Computed values

1. ordered Al₀.₄In₀.₆N (Imm2): HSE06 hybrid DFT computed bandgap energy 1.8 eV; vs measured: Al0.4In0.6N (alloy, P63mc): optical gap 2.3 eV (film, 298 K, apparent gap, high residual carrier concentration, optical transmittance)
2. In₇P₂As₃Sb₂ (R3m), -2.25% uniaxial deformation along [11̄00], cell otherwise fixed: PBE0+SOC computed bandgap energy 0.3 eV